DFT results

| formula | symmetry | case | theory | remark | result | observed |
|---|---|---|---|---|---|---|
| Ti2N2S | P-3m1, No. 164 | at the lattice parameters of Hf2N2S | HSE | doubtful | calculated Eg (direct) 1.639 eV | - |
| RhAgRb2F6 | Fm-3m, No. 225 | - | GGA-PBEsol | - | calculated Eg (direct) 1.278 eV | - |
| GaCdSbTe | R3m, No. 160 | - | ωB97X | - | calculated Eg (direct) 4.464 eV | - |
| Cs2Mg2PAs | P4mm | - | DSH | - | calculated Eg (direct) 2.278 eV | - |
| CdPb6Se7 | I4/mmm, No. 139 | under biaxial strain of +0.5% in the (110) plane | HSE | - | calculated Eg (direct) 0.980 eV; strain energy 0.508 meV atom⁻¹; ⟨σ∥⟩ (tension positive) 0.566 GPa | - |
| ordered Cd0.5Mg0.5S | Pmn21, No. 31 | uniaxial strain ∥ [001]: +2.4% | r2SCAN+D3(BJ)-ATM | - | calculated Eg (direct) 2.487 eV | - |
| Be2CuGaS4 | I-42m | - | M06-SX | - | calculated Eg (direct) 3.847 eV | - |
| SiSe2 | Ibam | - | HSE | - | calculated Eg (direct) 2.540 eV | - |
| Be4HgS5 | I-4m2, No. 119 | - | GGA-PBEsol | - | calculated Eg (direct) 2.090 eV | - |
| SnCdMgS3 | P3m1, No. 156 | - | HSE | - | calculated Eg (direct) 1.780 eV | - |
| tetragonal zircon VBiO4 | - | biaxially strained by +1.6% in the (001) plane, cell otherwise fixed | HISS | - | calculated Eg (direct) 4.453 eV | - |
| Cd2SiTe4 | I-42m, No. 121 | - | r2SCAN+D4 | - | calculated Eg (direct) 2.040 eV | - |
| YBiO4 | C2/c | - | DD-r2SCANH | - | calculated Eg (direct) 2.808 eV | - |
| ZrLi2F6 | P-31m, No. 162 | - | HSE | - | calculated Eg (direct) 9.093 eV | - |
| CsRbLa2O4 | P-6m2 | -1.5% biaxial strain in the (0001) plane | revM11 | - | calculated Eg (direct) 9.739 eV | - |
| Mg3ZnO4 | Pm-3m | -1.5% uniaxial strain along [111] | r2SCANh | - | calculated Eg (direct) 5.190 eV | - |
| PtSn2S3Se3 | Cm, No. 8 | under 1 GPa | r²SCAN | - | calculated Eg (direct) 1.463 eV | - |
| BiPSe3 | R3m, No. 160 | under 3 GPa | r2SCAN+D3(BJ) | - | calculated Eg (direct) 0.492 eV | - |
| MgBeC4 | Cmmm | - | HSE | - | calculated Eg (direct) 3.694 eV | - |
| MoLi3O3F3 | R3, No. 146 | under biaxial strain of -1% in the (0001) plane | HSE | - | calculated Eg (direct) 5.766 eV | - |
| SnSi3 | Pmmn | -4.5% uniaxial strain along [010], other dimensions held | mTASK | - | calculated Eg (direct) 0.821 eV | - |
| PbScAgO4 | I-4, No. 82 | - | SCAN | - | calculated Eg (direct) 1.071 eV | - |
| HfSn2PtS8 | C2/m | +3% biaxial strain in the (100) plane, other dimensions held | DD-r2SCANH+SOC | - | calculated Eg (direct) 1.954 eV | - |
| Te | P3121, No. 152 | uniaxial strain ∥ [0001]: -1% | HSE | - | calculated Eg (direct) 1.200 eV | unstrained Te (P3121): band gap 0.33 eV (298 K) |